First-principles data

HSE gives L21 HfNi₂Sn (remark: doubtful: it includes the strain energy of another functional's geometry) a formation energy of -0.57 eV atom⁻¹.

r²SCAN+D3(BJ) gives Na2 O4 P1 Tl1 [I4̄2m] a formation energy of -2.14 eV atom⁻¹.

MACE-MPA-0 (machine-learned potential) predicts that YPt2Si [Pnma] has a formation energy of -1.18 eV atom⁻¹.

vdW-DF3-opt2 gives As2 La1 Sc1 Te2 [Pmn2₁] (remark: doubtful: it includes the strain energy of another functional's geometry) a formation energy of -1.17 eV atom⁻¹.

r²SCAN+SOC predicts that Ag1 Sn1 Y2 [P4/mmm] has a formation energy of -0.57 eV atom⁻¹.

optPBE-vdW gives Ga1 Ge3 Mn8 [Amm2] (remark: doubtful: it includes the strain energy of another functional's geometry) a formation energy of 0.09 eV atom⁻¹.

GGA-PBEsol predicts that Mn1 Pt6 Ti5 [Immm] has a formation energy of -0.85 eV atom⁻¹.

r²SCAN+SOC predicts that Cs1 F7 H1 I1 [P1̄] (remark: doubtful: it includes the strain energy of another functional's geometry) has a formation energy of -2.04 eV atom⁻¹.

HSE predicts that Ag1 Ca1 Ga1 Mg1 Se4 [I4̄] has a formation energy of -1.11 eV atom⁻¹.

r²SCAN predicts that Ag1 Ga1 O1 S1 [P2₁/c] (remark: doubtful: it includes the strain energy of another functional's geometry) has a formation energy of -1.02 eV atom⁻¹.

GGA-PBEsol predicts that In2 N1 Zr6 [Fm3̄m] has a formation energy of -0.64 eV atom⁻¹.

GGA-PBEsol predicts that P1 Sb1 Sr3 [Pmmn] has a formation energy of -1.06 eV atom⁻¹.